Computed values

## Co3 Si1 (#194), point defect Li_Si, 16.7% Li doping
PBEsol+DMFT results
maximum PM-phase persistent d-shell moment: 0.471 μ_B
largest instantaneous d-shell moment m_inst: 1.493 μ_B

## La2Co2GeSi (P4mm), As substituting for Ge, 1 in 4
PBEsol+DMFT results
maximum PM-phase persistent d-shell moment: 0.389 μ_B
largest instantaneous d-shell moment m_inst: 1.438 μ_B